Simulation summary

Li3Al2 (R-3m) / r2SCAN0 / E_form -0.21 eV/atom
Al2W3O12 (Pbcn) / optB86b-vdW / cell volume per atom 15.5 Å³/atom
KTP-type RTP / optB86b-vdW / elastic stiffness coefficient c33 162 GPa / elastic stiffness coefficient c44 53.7 GPa / elastic stiffness coefficient c66 44.8 GPa
orthorhombic potassium tetrathioantimonate / r2SCANh / calculated minimum direct band gap 3.40 eV